La2Al3I12Br3 (space group R3, No. 146) / r2SCAN meta-GGA / theoretical density 2.65 g/cm³ / decomposition energy ΔE_d (compound minus competing phases) 20 meV atom⁻¹ / atomization energy per atom 3.16 eV per atom
CuCrF6 (space group R-3) / r2SCAN meta-GGA / theoretical density 4.30 g/cm³ / decomposition energy ΔE_d (compound minus competing phases) -38 meV atom⁻¹ / atomization energy per atom 4.00 eV per atom
RuRh2Zn5 (space group Pnma) / r²SCAN+rVV10 / theoretical density 9.91 g/cm³ / decomposition energy ΔE_d (compound minus competing phases) 83 meV atom⁻¹ / atomization energy per atom 3.61 eV per atom / total DOS at the Fermi energy 0.41 per eV per atom
CuNbS2 (space group P63mc) / r2SCAN meta-GGA / theoretical density 5.56 g/cm³ / atomization energy per atom 4.95 eV per atom
PdCuBe2 (space group Fm-3m, No. 225) / r2SCAN meta-GGA / theoretical density 7.47 g/cm³ / decomposition energy ΔE_d (compound minus competing phases) 21 meV atom⁻¹ / atomization energy per atom 4.22 eV per atom / total DOS at the Fermi energy 0.29 per eV per atom
Fe2Co3RhSi2 (space group P-4m2) / r²SCAN+rVV10 / theoretical density 8.07 g/cm³ / decomposition energy ΔE_d (compound minus competing phases) 54 meV atom⁻¹ / atomization energy per atom 5.47 eV per atom / total DOS at the Fermi energy 0.34 per eV per atom
LaBiSe3 (space group Pnma, No. 62) / DFT (PBE) / theoretical density 6.72 g/cm³ / decomposition energy ΔE_d (compound minus competing phases) 38 meV atom⁻¹ / atomization energy per atom 4.10 eV per atom
Y2NiIr (space group Pmc21, No. 26), non-spin-polarized / r2SCAN meta-GGA / theoretical density 8.54 g/cm³ / atomization energy per atom 5.65 eV per atom / total DOS at the Fermi energy 0.57 per eV per atom
V3Ge2Si4 (space group I4/mmm) / r2SCAN meta-GGA / theoretical density 5.74 g/cm³ / decomposition energy ΔE_d (compound minus competing phases) 135 meV atom⁻¹ / atomization energy per atom 4.76 eV per atom / total DOS at the Fermi energy 0.39 per eV per atom
KO3 (space group Cmcm, No. 63) / r2SCAN meta-GGA / theoretical density 2.16 g/cm³ / decomposition energy ΔE_d (compound minus competing phases) 47 meV atom⁻¹ / atomization energy per atom 3.01 eV per atom
Rb3As7 (space group P21, No. 4) / r²SCAN+rVV10 / theoretical density 3.91 g/cm³ / atomization energy per atom 2.82 eV per atom
LiGeBO3 (space group P-1, No. 2) / r2SCAN meta-GGA / theoretical density 3.17 g/cm³ / decomposition energy ΔE_d (compound minus competing phases) 51 meV atom⁻¹ / atomization energy per atom 5.48 eV per atom
Ag3FeCl6 (space group P-31c, No. 163) / r²SCAN+rVV10 / theoretical density 4.47 g/cm³ / decomposition energy ΔE_d (compound minus competing phases) 17 meV atom⁻¹ / atomization energy per atom 3.08 eV per atom
LuFeCo (space group Imma, No. 74) / r2SCAN meta-GGA / theoretical density 10.52 g/cm³ / decomposition energy ΔE_d (compound minus competing phases) -5 meV atom⁻¹ / atomization energy per atom 4.76 eV per atom / total DOS at the Fermi energy 0.49 per eV per atom
TiV2Cl6 (space group P-31c, No. 163) / r²SCAN+U+rVV10 / theoretical density 3.03 g/cm³
Ta5V7B8 (space group Amm2, No. 38) / r2SCAN meta-GGA / theoretical density 10.20 g/cm³ / decomposition energy ΔE_d (compound minus competing phases) 30 meV atom⁻¹ / atomization energy per atom 6.88 eV per atom / total DOS at the Fermi energy 0.30 per eV per atom